| compound | symmetry | theory | remark | result | measured |
|---|---|---|---|---|---|
| film of Fm3̄m NiSi₂(111) on Fm3̄m Li₂O(111) | - | r2SCAN+rVV10 with HSE06 band edges | this method failed a lab check: a barrier's change between two metals on one substrate | n-type Schottky barrier 2.71 eV; p-type Schottky barrier 3.96 eV | - |
| Fm3̄m Pd(100)/Cmcm TiSi₂(010) | - | r2SCAN+rVV10 | - | interface separation energy 4.72 J/m^2; d_min (film–substrate) 2.33 Å; contact potential difference -0.138 eV | - |
| gamma-titanium aluminide | No. 123 | DFT (r2SCAN) | - | bulk modulus K 115 GPa | TiAl (γ, P4/mmm): bulk modulus 110 GPa (298 K) |
| Fd-3m Si(100) on Pnma GeSe(100), fit 3 | - | r2SCAN+rVV10 with HSE06 band edges | - | valence-band edge of the film above that of the substrate -0.0135 eV; conduction-band edge of the film above that of the substrate -0.230 eV | - |